Simulation summary

GGA-PBEsol predicts that the band of the symmetric Hf-C stretch of CH bonded to two C and Hf (mixed with the skeletal bend at Hf bonded to five C and three O; one mode per cell) at the reacting site after the step O-Hf(C5H5)(NMe2)(OH)* + H2O → O-Hf(C5H5)(OH)2* + HNMe2 (earlier: HfCp(NMe2)3 binds at O-H and loses NMe2 as HNMe2, then H2O replaces the grafted group's NMe2 with OH, releasing HNMe2) on (101) surface of α-cristobalite SiO$_2$ with 4.9 Q³ silanols/nm² (1.6 nm² cell) (remark: the product may have lower forms) has a ⟨d⟩ of the stretching bonds of 2.499 Å.